Simulation summary

Crystal, Space group, Functional, Atomic volume [Å³/atom]
BaSrMgPd, R3m, r2SCAN, 38.7
TaWN2, P3m1, r2SCAN, 12.4